Calculations on EtSH adsorbed on Ge(111), with one H on each top Ge atom (coverage 0.80 per nm², intact) with r2SCAN+rVV10 yield a minimum non-bonding H···H separation, adsorbate to surface of 2.28 Å.